Calculated properties

[r2SCAN+rVV10] Pb₃Li₂Cl₈ in C2/m: average volume per atom = 27.8 Å³/atom
[r2SCAN meta-GGA] CeYPt2 in Amm2: plasma frequency = 3.48 eV, rms Fermi velocity ⟨v_F²⟩^(1/2) = 3.44 ×10⁵ m/s, ρ_0λ product = 16.0 ×10⁻¹⁶ Ω m², minimum plasma energy ħω_p = 2.79 eV, maximum plasma frequency = 3.91 eV, ρ_0λ along the best axis = 12.9 ×10⁻¹⁶ Ω m²
[r2SCAN meta-GGA] ZnWO4 in P2/c: conduction-band density-of-states effective mass = 1.5 mₑ, 300 K effective density of conduction-band states N_C = 4.8e+19 cm^-3, gap to the next-higher conduction band = 0.65 eV, m_h* = 2.2 mₑ, m_dh* = 6.8 mₑ, valence band effective density of states N_v at 300 K = 4.5e+20 cm^-3
[r2SCAN+rVV10] HfCs₂At₆ in Fm3̄m: average volume per atom = 46.4 Å³/atom
[r2SCAN+rVV10] La6Sb3P2Te in C2/m: elastic constant C11 = 147 GPa, elastic constant C12 = 22.3 GPa, elastic constant C13 = 25.4 GPa, elastic constant C22 = 111 GPa, elastic constant C23 = 59.7 GPa, elastic constant C33 = 108 GPa
[r2SCAN meta-GGA] CuZnPu2O8 in Cmmm: local magnetic moment on Cu = -0.67 μ_B, local magnetic moment on Pu = 1.90 μ_B
[r2SCAN+rVV10] C10H12Cl2CuO6 in C2/c: bulk modulus B_0 = 25 GPa
[r2SCAN meta-GGA] YLa₂S₃ in P3̄m1: reflectivity for light of wavelength 450 nm = 26 %, reflectivity for light of wavelength 550 nm = 39 %, reflectivity for light of wavelength 633 nm = 67 %, reflectivity for light of wavelength 650 nm = 71 %